Formula & Space group & Case & Theory & Remark & Result \\
\hline
NbNiAl2 & Pmmn & - & DFT (PBEsol) & without LO-TO splitting & highest zone-center phonon 423 cm-1 \\
Sr$_{5}$SeS$_{3}$Te & Cm, monoclinic & - & BEEF-vdW & - & hole mass (harmonic mean over directions) 0.534 m_e; energy of mixing from Sr5Se4Te and Sr5S4Te in the I4/m structure 3.488 meV/atom \\
scandium gallium aluminum nitride (ScGaAl$_{2}$N$_{4}$) & P3m1, trigonal & - & hybrid DFT (HSE06) & - & computed band gap 4.08 eV \\
IrAl5 & Pmmm & - & DFT (r2SCAN) & - & volume 14.9 Å³/atom \\
Ru-Cu-Co compound Ru$_{2}$Cu$_{2}$Co & Immm, orthorhombic & on the lattice of Ru2Rh2Co & DFT (PBEsol) & - & magnetic moment 0.24 μB/atom \\
c-titanium disulfide & - & +6.75% shear strain between [110] and [001] & PET-OMat-S (machine-learned potential) & - & lowest optical phonon at the zone centre (negative if imaginary) -83.33 cm⁻¹ \\
strontium silver telluride (SrAg$_{2}$Te$_{2}$) & P$\bar{3}$m1, trigonal & - & AM05 & - & lowest optical phonon at the zone centre (negative if imaginary) 38.27 cm⁻¹ \\
Au$_{4}$SiP & R$\bar{3}$m, rhombohedral & - & hybrid DFT (HSE06) & - & density of states within about 0.2 eV of the Fermi level 0.325 states/eV per atom; shear modulus (Hill average) 28.26 GPa; Young's modulus (Hill average) 78.61 GPa; elastic constant C11 156.2 GPa; elastic constant C12 100.6 GPa; elastic constant C13 101.7 GPa \\